Computed values

Formula & Symmetry & Case & Functional & Remark & Result \\
\hline
Bi$_{2}$Pd(110) surface & No. 225 & 14.3 Å film & r2SCAN+SOC & doubtful & density of states within about 0.2 eV of the Fermi level 0.468 states/eV per atom \\
Al & - & (0001) film, about 14 Å thick, with In for the outermost Al & PBEsol & doubtful & density of states within about 0.2 eV of the Fermi level 0.472 states/eV per atom \\
Fe$_{6}$Co$_{2}$N(101) surface & No. 139 & 4.1 Å film & r2SCAN & - & density of states within about 0.2 eV of the Fermi level 0.546 states/eV per atom; spin polarisation near the Fermi level -46.87 %; largest spin moment on one atom 2.997 μB \\
SrMg$_{5}$In$_{6}$(010) surface & No. 65 & 14.2 Å film & PBEsol & doubtful & density of states within about 0.2 eV of the Fermi level 0.477 states/eV per atom \\